Calculated properties

According to optB86b-vdW, KNaNbO6Ta in Pmmm (remark: doubtful: it includes the strain energy of another functional's geometry) has a mixing energy relative to Na2TaNbO6 and K2TaNbO6 in the P4/m structure of 9.976 meV/atom.